{"compound": "MnCo4Al5", "space_group": "P4/mmm", "method": "r2SCAN", "nearest neighbours (Co–Al) [Å]": 2.43, "nearest neighbours (Mn–Al) [Å]": 2.60}
{"compound": "monoclinic CuAu₆Sn", "space_group": "C2/m", "method": "r2SCAN", "nearest neighbours (Cu–Au) [Å]": 2.62, "nearest neighbours (Au–Sn) [Å]": 2.82}